| Compound | System | Functional | Remark | Activation barrier relative to the adsorbed reactant [eV] | E$_{TS}$ − E(separately adsorbed products) [eV] | Transition-state energy relative to that on the clean surface, both referenced to the gas phase [eV] |
|---|---|---|---|---|---|---|
| elementary step (CH3)2NNH2* → N(CH3)2* + NH2* on Rh(111) at an N precoverage of 6.0 nm⁻² | supercell area of 1.01 nm² | r²SCAN+rVV10//rev-vdW-DF2 | the same calculation in rev-vdW-DF2 missed its lab check on clean surfaces' barriers; the layer has a lower arrangement that the search missed; the layer rearranges into a higher form than its reference, and a lower one may exist; the slab's lower magnetic state isn't used | 0.78 | 1.22 | 0.27 |